When ZrTiO4 [P1, #1] is calculated with r2SCAN meta-GGA, the hole effective mass at 18° from the b axis is 2.2 m_e, the hole mass 12° off the a-axis is 3.6 m_e and the hole effective mass at 15° from the c* axis is 9.7 m_e. We ran r²SCAN+U+rVV10 on KTlFeBr5 [C2/c, #15] and found that its hole effective mass along the a axis is 2.4 m_e, its effective mass of holes in the b direction is 7.8 m_e and its effective mass of holes along c* is 8.3 m_e. When MoSeS3Cl [P-1, #2] is calculated with r²SCAN+rVV10, the hole effective mass at 13° from [1−1−1] is 1.7 m_e, the hole effective mass at 10° from [01−1] is 2.0 m_e and the hole effective mass at 9° from [111] is 3.4 m_e. When CsAgZnCl4 [P2_1/m, #11] is calculated with r²SCAN+rVV10, the effective mass of holes in the b direction is 0.98 m_e. When CsAt2F [P4/mmm, #123] is calculated with r²SCAN+rVV10, the effective mass of holes in the a–b plane is 0.80 m_e and the mh* along c is 2.3 m_e. When H2SeBr6 [C2/c, #15] is calculated with r²SCAN+rVV10, the hole effective mass along the a axis is 1.2 m_e, the effective mass of holes along c* is 3.4 m_e and the effective mass of holes in the b direction is 20 m_e. When AgPd2F5 [C2/m, #12] is calculated with r2SCAN meta-GGA, the mh* along c is 0.46 m_e and the effective mass of holes normal to the (100) plane is 30 m_e. When Bi2OSe2 [P4/nmm, #129] is calculated with r²SCAN+rVV10, the effective mass of holes in the a–b plane is 0.14 m_e and the mh* along c is 21 m_e. When MgZn3O4 [Pmn2_1, #31] is calculated with r2SCAN meta-GGA, the hole effective mass along the a axis is 2.2 m_e, the effective mass of holes in the b direction is 2.6 m_e and the mh* along c is 3.3 m_e. We ran r²SCAN+rVV10 on RbBaYCl6 [P-31c, #163] and found that its effective mass of holes in the a–b plane is 11 m_e and its mh* along c is 2.4 m_e. When C11H13ClN2O [P-1, #2] is calculated with r²SCAN+rVV10, the hole mass 16° off the a-axis is 5.3 m_e, the hole effective mass at 21° from [111] is 11 m_e and the hole effective mass at 17° from [01−1] is 20 m_e. We ran r2SCAN meta-GGA on CsAgCdF6 [Imma, #74] and found that its effective mass of holes in the b direction is 1.9 m_e, its mh* along c is 4.5 m_e and its hole effective mass along the a axis is 6.4 m_e.